DFT results

sapphire (aluminum(III) oxide), C substituting for O paired with an O vacancy, N↑ − N↓ equivalent to 1 μB at q = +1 and 0 μB at q = 0, higher-lying local minimum at q = +1 / hybrid DFT (HSE06) (remark: such barriers missed their lab check, and real ones can be far lower) / classical barrier to electron trapping by the defect in charge state +1, from configuration-coordinate curves: 1.90 eV / nonradiative electron capture barrier in the Marcus approximation, charge state +1 before capture: 1.63 eV / classical h⁺ capture barrier (CCD curve crossing, q_initial = 0): 1.45 eV / hole capture barrier from Marcus theory (initial charge state 0): 1.45 eV
oxidative addition (OA) saddle point of the gas-phase reaction RhCl(PF₃) + SiHCl₃ → RhH(SiCl₃)Cl(PF₃), triplet pathway, step 2 of 2 / ωB97X-D3(BJ) / length of the Si–H bond that is cleaved in the reaction: 3.46 Å / Mayer bond index of the Si-H bond that the reaction cleaves: 0.00 / separation of the rhodium and silicon atoms between which the reaction forms a bond: 2.26 Å / Mayer bond index of the Rh-Si bond that the reaction creates: 1.05 / separation of the rhodium and hydrogen atoms between which the reaction forms a bond: 1.67 Å / Mayer bond index of the Rh-H bond that the reaction creates: 0.83
V on Mo's site in amorphous MoN, mean over sites / PBEsol on r2SCAN geometries (remark: not checked against measurements; a learned potential made the glass; only 2 sites gave a value; sites were chosen for an easy hop of the host's atom) / dopant–vacancy pair binding energy, adjacent Mo vacancy, positive if attractive: -0.14 eV / Ea(vacancy hop) − Ea(Mo self-hop), from barrier difference minus vacancy binding: 0.05 eV
antipolar orthorhombic (Pbca) HfO2 with Y on 9.38% of the cation sites and P on 9.38% of the cation sites, stress-free, one quasi-random Hf26Y3P3O64 cell / DFT-LDA (remark: not checked against measurements) / minimum pseudocubic lattice parameter: 5.008 Å / length of the middle pseudocubic axis: 5.059 Å / maximum pseudocubic lattice parameter: 5.184 Å
amorphous In-Ga-Zn oxide (In:Ga:Zn = 1:1:4), O atom (bonded to 1 In, 1 Ga and 2 Zn; 3.64 Å from the defect) at an O vacancy (charge +2; the missing O was bonded to 1 In, 1 Ga and 2 Zn; nearest metals Zn at 2.1 Å, Zn at 2.3 Å, Ga at 2.3 Å, In at 2.6 Å and Ga at 2.9 Å) / HSE06 on r2SCAN geometries (remark: such values missed their lab check; a learned potential made the glass; the sign means little, as η is near 1) / ¹⁷O quadrupolar coupling constant C_Q: -2.59 MHz
2×1-reconstructed (100) face of silicon with each row consisting of identically oriented OH–Si–Si–H dimers, loss peak (mostly the O-H stretch of OH bonded to Si) in the infrared difference spectrum (after less before, reacting groups only, field normal to the surface, 20 cm-1 line width) of the step O-H* + O-MoO2Cl* → (O)2MoO2* + HCl (earlier: MoO2Cl2 binds at O-H and loses Cl as HCl), lateral cell size 1.2 nm² / r2SCAN+rVV10 (remark: not checked against measurements; the product may have lower forms) / loss of infrared intensity per cell, expressed as that of a single line of equal height: 6.5 km/mol
cubic dysprosium sesquioxide, Au substituting for Dy, Wyckoff 24d, CN = 6 (O), d_avg = 2.28 Å, μi = μi(elemental phase) / rev-vdW-DF2 with HSE06 band edges (remark: the guest's 4f shell is frozen; not checked against measurements) / defect formation energy at mid-gap: 9.75 eV / equilibrium charge state for a mid-gap Fermi level: -2 e
Zn,Mo-codoped polar orthorhombic ZrO₂ (Pca2₁) with 6.25% Zn and 6.25% Mo on the cation sites, zero stress, single Zr₂₈Zn₂Mo₂O₆₄ SQS cell, homogeneous polarization switching with polar and spacer layers interchanged / DFT (r2SCAN) (remark: not checked against measurements) / polarisation switching barrier: 14.9 meV per formula unit / relative energy of the reversed state (initial state = 0, dopants not redistributed): 4.7 meV per formula unit / c-axis spontaneous polarization, half the polarization change on switching: 41.6 μC/cm2